Crystal & Space group & System & Functional & Bader charge of the Nb atom (defect charge +3) [e] & Bader charge of the Nb atom (defect charge +2) [e] \\
\hline
tetragonal PbTiO3 & P4mm & Nb on Pb's site & DFT (r2SCAN) & 2.91 & 2.52 \\